Calculated properties

ωB97M-V/SMD//B3LYP-D4 with no outer waters predicts that the aqueous conversion of [Fe(C5H7O2)2(H2O)2]⁺ (octahedral, sextet, ligand bound by 4 carbonyl O) to [Fe(C5H7O2)2(H2O)]⁺ (trigonal bipyramidal, sextet, ligand bound by 4 carbonyl O) (balanced by liquid water; ligand, in any protonation state: acetylacetonate) (remark: not checked against measurements) has a standard Gibbs energy change at 25 °C of 25.2 kJ/mol. LC-ωPBE-D3(BJ)/SMD//B3LYP-D4 with no outer waters predicts that the aqueous conversion of [Ce(C2H6O2)(H2O)6]³⁺ (distorted square antiprismatic, doublet, ligand bound by 2 alcohol OH, protonated at coordinated alcohol O ×2) to [Ce(C2H6O2)(H2O)8]³⁺ (tricapped trigonal prismatic, doublet, ligand bound by 1 alcohol OH, protonated at alcohol O and coordinated alcohol O) (balanced by liquid water; ligand, in any protonation state: ethylene glycol) (remark: not checked against measurements) has a standard Gibbs energy change at 25 °C of 13.9 kJ/mol. ωB97M-V/SMD//B3LYP-D4 with no outer waters predicts that the aqueous conversion of [NbO(C10H13N2O8)(H2O)] (distorted pentagonal bipyramidal, singlet, ligand bound by 2 amine N and 3 carboxyl O, protonated at carboxyl O) to [Nb(C10H12N2O8)(OH)] (pentagonal bipyramidal, singlet, ligand bound by 2 amine N and 4 carboxyl O) (balanced by liquid water; ligand, in any protonation state: ethylenediaminetetraacetate) (remark: not checked against measurements) has a standard Gibbs energy change at 25 °C of -11.1 kJ/mol. LC-ωPBE-D3(BJ)/SMD//B3LYP-D4 with no outer waters gives the aqueous conversion of [Zr(C6H4NO2)(OH)(H2O)5]²⁺ (dodecahedral, singlet, ligand bound by 1 carboxyl O and 1 ring N) to [Zr(C6H4NO2)(OH)(H2O)4]²⁺ (pentagonal bipyramidal, singlet, ligand bound by 1 carboxyl O and 1 ring N) (balanced by liquid water; ligand, in any protonation state: picolinate) (remark: not checked against measurements) a standard Gibbs energy change at 25 °C of -15.6 kJ/mol. r2SCAN-D4/SMD//B3LYP-D4 with no outer waters predicts that the aqueous conversion of [Sc(C6H5O7)(H2O)4] (distorted pentagonal bipyramidal, singlet, ligand bound by 1 alcohol O and 2 carboxyl O, protonated at carboxyl O) to [Sc(C6H5O7)(H2O)5] (square antiprismatic, singlet, ligand bound by 1 alcohol OH and 2 carboxyl O, protonated at coordinated alcohol O) (balanced by liquid water; ligand, in any protonation state: citrate) (remark: not checked against measurements) has a standard Gibbs energy change at 25 °C of 27.9 kJ/mol. ωB97M-V/SMD//B3LYP-D4 with no outer waters gives the aqueous conversion of [Ti(C10H14N2O8)(H2O)2]²⁺ (dodecahedral, singlet, ligand bound by 2 amine N and 4 carboxyl O, protonated at carboxyl O ×2) to [TiO(C10H16N2O8)]²⁺ (capped trigonal prismatic, singlet, ligand bound by 2 amine N and 4 carboxyl O, protonated at carboxyl O ×4) (balanced by liquid water; ligand, in any protonation state: ethylenediaminetetraacetate) (remark: not checked against measurements) a standard Gibbs energy change at 25 °C of 2.9 kJ/mol. LC-ωPBE-D3(BJ)/SMD//B3LYP-D4 with no outer waters predicts that the aqueous conversion of [Fe(C2H4NO2)2(H2O)2] (octahedral, quintet, ligand bound by 2 amine N and 2 carboxyl O) to [Fe(C2H4NO2)2(H2O)3] (octahedral, quintet, ligand bound by 2 amine N and 1 carboxyl O) (balanced by liquid water; ligand, in any protonation state: glycinate) (remark: not checked against measurements) has a standard Gibbs energy change at 25 °C of 28.7 kJ/mol. LC-ωPBE-D3(BJ)/SMD//B3LYP-D4 with no outer waters gives the aqueous conversion of [Mo(HPO4)(H2O)5]⁺ (octahedral, quartet, ligand bound by 1 phosphoryl O, protonated at phosphoryl O) to [Mo(H2PO4)(OH)(H2O)4]⁺ (octahedral, quartet, ligand bound by 1 phosphoryl O, protonated at phosphoryl O ×2) (balanced by liquid water; ligand, in any protonation state: phosphate) (remark: not checked against measurements) a standard Gibbs energy change at 25 °C of 1.4 kJ/mol. ωB97M-V/SMD//B3LYP-D4 with 12 explicit outer waters and a learned potential's vibrations predicts that the aqueous conversion of [Ru(C4H3O6)(OH)(H2O)2] (octahedral, triplet, ligand bound by 1 alcohol O and 2 carboxyl O, protonated at alcohol O) to [Ru(C4H4O6)(OH)2(H2O)2] (octahedral, singlet, ligand bound by 1 alcohol O and 1 carboxyl O, protonated at alcohol O and carboxyl O) (balanced by liquid water; ligand, in any protonation state: L-tartrate) (remark: not checked against measurements; unsure by about 10 kJ/mol) has a standard Gibbs energy change at 25 °C of 10.0 kJ/mol. ωB97M-V/SMD//B3LYP-D4 with no outer waters predicts that the aqueous conversion of [Cu(C5H7O2)2(H2O)2] (octahedral, doublet, ligand bound by 4 carbonyl O) to [Cu(C5H7O2)2(H2O)] (square pyramidal, doublet, ligand bound by 4 carbonyl O) (balanced by liquid water; ligand, in any protonation state: acetylacetonate) (remark: not checked against measurements) has a standard Gibbs energy change at 25 °C of -6.9 kJ/mol. LC-ωPBE-D3(BJ)/SMD//B3LYP-D4 with no outer waters gives the aqueous conversion of [Ge(H3SiO4)(H2O)3]⁺ (seesaw, singlet, ligand bound by 1 O, protonated at O ×3) to [Ge(H3SiO4)(H2O)2]⁺ (trigonal pyramidal, singlet, ligand bound by 1 O, protonated at O ×3) (balanced by liquid water; ligand, in any protonation state: silicate) (remark: not checked against measurements) a standard Gibbs energy change at 25 °C of -8.4 kJ/mol. LC-ωPBE-D3(BJ)/SMD//B3LYP-D4 with no outer waters gives the aqueous conversion of [Cu(CN)2(H2O)]⁻ (T-shaped, singlet, ligand bound by 2 C) to [Cu(CN)2(H2O)2]⁻ (seesaw, singlet, ligand bound by 2 C) (balanced by liquid water; ligand, in any protonation state: cyanide) (remark: not checked against measurements) a standard Gibbs energy change at 25 °C of 13.9 kJ/mol.